Within r2SCAN+SOC, the (101) facet of Ag2HgBr4 (silver tetrabromomercurate) in I-42m (5.4 Å film) is found to have an electron affinity (EA) of 4.19 eV.
a (001)-oriented K2Na2O4Th surface in C2/m (21.3 Å film) was studied in r2SCAN meta-GGA, where its electron affinity (EA) equals 0.72 eV.
a (11-20)-oriented AlHSiSr surface in P3m1 (8.4 Å film) was studied in r2SCAN+D3(BJ), where its electron affinity (EA) equals 3.33 eV.
The (100) facet of TlGaSe2 (thallium gallium diselenide) in I4/mcm (4.0 Å film) was studied in DFT-LDA, where its electron affinity (EA) equals 5.01 eV.
Within HISS, a (100)-oriented Cd3Mg2Se2Te3 surface in Imm2 (8.9 Å film) (remark: doubtful: the cells may differ in a second way, such as a distortion that only some of them made, so their differences needn't come from the stated change) is found to have an electron affinity (EA) of 3.60 eV.
Within HSE06 hybrid DFT, a (100)-oriented ordered CdS0.4Te0.6 surface in Imm2 (4.4 Å film) is found to have an electron affinity (EA) of 3.27 eV.
A (100) film of Rb2AuCuTe2 (about 8 Å thick (on the ordered crystal's own axes), with K for the outermost Rb) was studied in HSE06 hybrid DFT, where its electron affinity (EA) equals 2.21 eV.
A (11-20) thin film of MgCN2 (magnesium cyanamide) (about 8 Å thick, with Cd for the outermost Mg) was studied in HISS+SOC, where its electron affinity (EA) equals 1.79 eV.
a (110)-oriented F6KMnRb surface in F-43m (5.9 Å film) was studied in HSE06 hybrid DFT, where its electron affinity (EA) equals 3.74 eV.
Within DFT (PBEsol), the (11-20) surface of BaMgBiH in P3m1 (7.2 Å film) is found to have an electron affinity (EA) of 3.07 eV.
Within WC, chlorine incorporated on the sulfur sublattice in a sheet of SrS2O6 (strontium dithionate) (25% Cl) (remark: doubtful) is found to have an electron affinity (EA) of 5.25 eV.
a (110)-oriented GaMoO4 surface in I4_1md (9.2 Å film) was studied in HSE06 hybrid DFT (remark: doubtful), where its electron affinity (EA) equals 5.51 eV.
Within HSE12, a (11-20)-oriented CCaFO3Rb surface in P-6m2 (12.8 Å film) is found to have an electron affinity (EA) of 1.17 eV.
A sheet of HgTeSe2 in C2/m (3 layers) was studied in HSEsol, where its electron affinity (EA) equals 4.23 eV.
a (11-20)-oriented AlBNP surface in P3m1 (6.3 Å film) was studied in DFT (PBEsol), where its electron affinity (EA) equals 3.49 eV.
Within DFT (PBEsol), a freestanding sheet of InS3Sc is found to have an electron affinity (EA) of 4.67 eV.